compound & symmetry & system & theory & remark & result \\
\hline
Ba$_{2}$PdCuN & #123 & As-on-N substitution (As$_{\mathrm{N}}$), 1 out of 6 & sX-LDA & - & density of states within about 0.4 eV of the Fermi level 0.181 states/eV per atom \\
TaIr2 & - & (010) film, about 12 Å thick & HSE06 hybrid DFT & - & work function 5.02 eV \\
ordered GaTe$_{0.5}$S$_{0.5}$ & - & neutral antisite S on the Te sublattice (S$_{\mathrm{Te}}$) in a sheet, 32-atom simulation cell, with respect to the elemental phases & N12 & doubtful: it includes the strain energy of another functional's geometry & formation energy -0.54 eV \\
NiAs-type AlAs & #194 & Se-on-Al substitution (Se$_{\mathrm{Al}}$), 1 out of 18 & DFT-LDA & doubtful: it includes the strain energy of another functional's geometry & substitution energy 1.63 eV \\
PdNi$_{2}$Ge$_{4}$ & #166 & Fe-on-Ni substitution (Fe$_{\mathrm{Ni}}$), 1 out of 8 & rev-vdW-DF2 & - & density of states within about 0.4 eV of the Fermi level 0.397 states/eV per atom \\
Fe3Al2Si3 & P-1 & Hf substituting for Fe (12-fold site), 1 in 12 & SCAN+rVV10 & doubtful: it includes the strain energy of another functional's geometry & substitution energy 3.83 eV \\
MgYPdAu & #216 & - & GGA-PBEsol & - & density of states within about 0.2 eV of the Fermi level 0.565 states/eV per atom; mean Fermi velocity 6.966 10⁵ m/s; shear modulus (Hill average) 20.85 GPa; Young's modulus (Hill average) 58.35 GPa; elastic constant C11 126.2 GPa; elastic constant C12 82.28 GPa \\
Hf$_{4}$CuZn$_{3}$ & #123 & (110) surface, 6.8 Å thick & HSE06 hybrid DFT & doubtful: it includes the strain energy of another functional's geometry & surface energy 1.87 J/m² \\
Sr$_{2}$SbSnAs & #2 & neutral Sn vacancy (V$_{\mathrm{Sn}}$), 30-atom simulation cell, with respect to the elemental phases & PET-OMAD-S (machine-learned potential) & - & formation energy 1.16 eV \\
Pd$_{3}$In & #221 & As-on-In substitution (As$_{\mathrm{In}}$), 1 out of 8 & AM05 & doubtful: it includes the strain energy of another functional's geometry & substitution energy 0.65 eV \\
ordered Cd$_{0.8}$Hg$_{0.2}$Se$_{0.4}$Te$_{0.6}$ & #8 & As-on-Te substitution (As$_{\mathrm{Te}}$) (site 2 of 3), 1 out of 9 & r2SCAN+D3(BJ)-ATM & - & substitution energy 1.06 eV \\
IrRh$_{5}$Pt$_{4}$ & #123 & - & BEEF-vdW & - & density of states within about 0.4 eV of the Fermi level 1.623 states/eV per atom; shear modulus (Hill average) 112.4 GPa; Young's modulus (Hill average) 291.4 GPa; elastic constant C11 399.7 GPa; elastic constant C12 134.1 GPa; elastic constant C13 182.3 GPa \\